First-principles data

The reaction Zn(TMEDA)* + 2 F* → Zn vacancy + ZnF2(TMEDA)(g) (TMEDA = tetramethylethylenediamine) at a top Zn atom (originally bonded to 4 F and 1 O) on fluorine-passivated wurtzite ZnO(10-10) with 11.9 fluorine atoms per nm² (1.34 nm^2 surface supercell) was studied in HSE06-D3(BJ)//r2SCAN+rVV10 (remark: not checked against measurements; a state may be metastable; the surface is metastable, as it has a lower form), where its desorption energy of the etch product equals 2.62 eV.

The reaction GaCl3* → GaCl3(g) at the added Ga atom (originally bonded to 6 F) on (01-12) GaF$_3$ with one additional GaF$_3$ unit (2.01 nm^2 surface supercell) was studied in RPBE//r2SCAN+rVV10 (remark: not checked against measurements), where its desorption energy of the etch product equals 0.26 eV.

The reaction Zr(NH3)* + 4 F* → Zr vacancy + ZrF4(NH3)(g) at a top Zr atom (originally bonded to 6 F) on β-phase ZrF$_4$(-111) (1.80 nm^2 surface supercell) was studied in rev-vdW-DF2//r2SCAN+rVV10 (remark: not checked against measurements; a state may be metastable), where its desorption energy of the etch product equals 2.18 eV.

Within rev-vdW-DF2//r2SCAN+rVV10, the reaction Al(Me2amd)2* + F* → Al vacancy + AlF(Me2amd)2(g) (Me2amd = N,N'-dimethylacetamidinate) at a top Al atom (originally bonded to 4 F and 2 O) on non-crystalline AlOF (after surface restructuring, in a cell of 1.39 nm²) (remark: not checked against measurements; a state may be metastable; one site of one small amorphous model) is found to have a desorption energy of the etch product of 3.72 eV.

Within RPBE//r2SCAN+rVV10, the reaction Al(HCOO)2* + F* → Al vacancy + AlF(HCOO)2(g) at a top Al atom (originally bonded to 2 O and 2 F) on a-Al$_2$O$_3$ with 7.2 F/nm² (1.11 nm^2 surface supercell) (remark: not checked against measurements; a state may be metastable; one patch of a glass that a learned potential made; the surface is metastable, as it has a lower form) is found to have a desorption energy of the etch product of 1.30 eV.

Within HSE06-D3(BJ)//r2SCAN+rVV10, the reaction Hf(py)2* + 4 F* → Hf vacancy + HfF4(py)2(g) (py = pyridine) at a top Hf atom (originally bonded to 5 F and 1 O) on a-HfO$_2$ with 6.7 F/nm² (1.19 nm^2 surface supercell) (remark: not checked against measurements; a state may be metastable; one patch of a glass that a learned potential made; the surface is metastable, as it has a lower form) is found to have a desorption energy of the etch product of 4.35 eV.

Within rev-vdW-DF2//r2SCAN+rVV10, the reaction Hf(NMe2)3* + F* → Hf vacancy + HfF(NMe2)3(g) at a top Hf atom (originally bonded to 6 F) on (100) HfF$_4$ surface (1.52 nm^2 surface supercell) (remark: not checked against measurements; a state may be metastable) is found to have a desorption energy of the etch product of 2.25 eV.

Within HSE06-D3(BJ)//r2SCAN+rVV10, the reaction Mg(OiPr)* + Cl* → Mg vacancy + MgCl(OiPr)(g) at a top Mg atom (originally bonded to 5 Cl) on (10-14) MgCl$_2$ surface (1.56 nm^2 surface supercell) (remark: not checked against measurements) is found to have a desorption energy of the etch product of 3.96 eV.

The reaction Al(PMe3)* + 3 F* → AlF3(PMe3)(g) at the added Al atom (originally bonded to 5 F) on defective α-AlF$_3$(01-12) surface with one AlF$_3$ added as an ad-unit (1.92 nm^2 surface supercell) was studied in rev-vdW-DF2//r2SCAN+rVV10 (remark: not checked against measurements; a state may be metastable), where its desorption energy of the etch product equals 2.26 eV.

Within HSE06-D3(BJ)//r2SCAN+rVV10, the reaction Hf(py)* + 4 F* → Hf vacancy + HfF4(py)(g) (py = pyridine) at a top Hf atom (originally bonded to 6 F) on HfF4(100) (1.52 nm² cell) (remark: not checked against measurements) is found to have a desorption energy of the etch product of 3.92 eV.

The reaction Hf(hfac)3* + F* → Hf vacancy + HfF(hfac)3(g) at a top Hf atom (originally bonded to already come out onto the surface, 6.3 Å from its site, and has 6 F) on fluorinated m-HfO$_2$(-111) with 18.3 F/nm² (after surface restructuring, in a cell of 1.31 nm²) was studied in ωB97M-V//r2SCAN+rVV10 (remark: not checked against measurements; crowded by its periodic images; the surface has many rebuilt forms, and lower ones may exist; the surface is metastable, as it has a lower form), where its desorption energy of the etch product equals 3.52 eV.

The reaction Sc(acac)2* + F* → Sc vacancy + ScF(acac)2(g) at a top Sc atom (originally bonded to 5 F) on 5-fold site on the ScF$_3$(100) surface (1.62 nm^2 surface supercell) was studied in r2SCAN+rVV10 (remark: not checked against measurements; a state may be metastable; crowded by its periodic images; the vacancy's form may be peculiar to r2SCAN+rVV10), where its desorption energy of the etch product equals 4.69 eV.

Within HSE06-D3(BJ)//r2SCAN+rVV10, the reaction Zn(TMEDA)* + 2 F* → Zn vacancy + ZnF2(TMEDA)(g) (TMEDA = tetramethylethylenediamine) at a top Zn atom (originally bonded to 5 F) on ZnF2(110) (1.65 nm² cell) (remark: not checked against measurements) is found to have a desorption energy of the etch product of 4.20 eV.

The reaction La(py)* + 3 F* → La vacancy + LaF3(py)(g) (py = pyridine) at a top La atom (originally bonded to 9 F) on (0001) LaF$_3$ surface (1.33 nm^2 surface supercell) was studied in r2SCAN+rVV10 (remark: not checked against measurements), where its desorption energy of the etch product equals 6.19 eV.

The reaction In(HCOO)2* + F* → In vacancy + InF(HCOO)2(g) at a top In atom (originally bonded to 3 O and 3 F) on surface-fluorinated bixbyite In$_2$O$_3$(111) (F coverage: 3.4 atoms/nm²) (1.78 nm^2 surface supercell) was studied in r2SCAN+rVV10 (remark: not checked against measurements; a state may be metastable), where its desorption energy of the etch product equals 5.57 eV.

The reaction Mn(hfac)2* → Mn vacancy + Mn(hfac)2(g) at a top Mn atom (originally bonded to 5 Cl) on (10-14) MnCl$_2$ surface (1.58 nm^2 surface supercell) was studied in ωB97M-V//r2SCAN+rVV10 (remark: not checked against measurements), where its desorption energy of the etch product equals 2.33 eV.

The reaction Zn(CO)2* + 2 Cl* → Zn vacancy + ZnCl2(CO)2(g) at a top Zn atom (originally bonded to 4 Cl) on delta-ZnCl$_2$ (100) (1.82 nm^2 surface supercell) was studied in ωB97M-V//r2SCAN+rVV10 (remark: not checked against measurements; a state may be metastable), where its desorption energy of the etch product equals 1.96 eV.

The reaction Sr(acac)2* → Sr vacancy + Sr(acac)2(g) at a top Sr atom (originally bonded to 7 F) on SrF2(111) (1.29 nm² cell) was studied in ωB97M-V//r2SCAN+rVV10 (remark: not checked against measurements; crowded by its periodic images), where its desorption energy of the etch product equals 5.26 eV.

The reaction YCl3(py)* + 3 H* (on O) → Y vacancy holding 3 H + YCl3(py)(g) (py = pyridine) at a top Y atom (originally bonded to 5 O) on clean bixbyite Y$_2$O$_3$(111) (1.94 nm^2 surface supercell) was studied in RPBE//r2SCAN+rVV10 (remark: not checked against measurements; a state may be metastable), where its desorption energy of the etch product equals 2.79 eV.

Within rev-vdW-DF2//r2SCAN+rVV10, the reaction GaCl3(py)* + 3 H* (on O) → Ga vacancy holding 3 H + GaCl3(py)(g) (py = pyridine) at a top Ga atom (originally bonded to 3 O) on clean β-Ga$_2$O$_3$(010) (1.37 nm^2 surface supercell) (remark: not checked against measurements; a state may be metastable; the surface is metastable, as it has a lower form) is found to have a desorption energy of the etch product of 2.55 eV.

Within RPBE//r2SCAN+rVV10, the reaction Mg(NMe2)* + F* → Mg vacancy + MgF(NMe2)(g) at a top Mg atom (originally bonded to 5 F) on (110) MgF$_2$ surface (1.58 nm^2 surface supercell) (remark: not checked against measurements) is found to have a desorption energy of the etch product of 2.87 eV.

Within rev-vdW-DF2//r2SCAN+rVV10, the reaction Ni(acac)2* → Ni vacancy + Ni(acac)2(g) at a top Ni atom (originally bonded to 5 F) on (110) NiF$_2$ surface (1.20 nm^2 surface supercell) (remark: not checked against measurements; another spin state is close in energy; crowded by its periodic images) is found to have a desorption energy of the etch product of 2.29 eV.

The reaction SnCl2* + 2 F* → Sn vacancy + SnF2Cl2(g) at a top Sn atom (originally bonded to 5 O and 1 F) on rutile SnO$_2$(110) fluorinated to a coverage of 9.3 F atoms/nm² (1.29 nm^2 surface supercell) was studied in HSE06-D3(BJ)//r2SCAN+rVV10 (remark: not checked against measurements; a state may be metastable; sensitive to the slab's thickness), where its desorption energy of the etch product equals 2.81 eV.

Within r2SCAN+rVV10, the reaction Ca(Me2amd)2* + 2 H* (on O) → Ca vacancy holding 2 H + Ca(Me2amd)2(g) (Me2amd = N,N'-dimethylacetamidinate) at a top Ca atom (originally bonded to 5 O) on CaO (100) surface, no adsorbates (1.37 nm^2 surface supercell) (remark: not checked against measurements; a state may be metastable) is found to have a desorption energy of the etch product of 3.88 eV.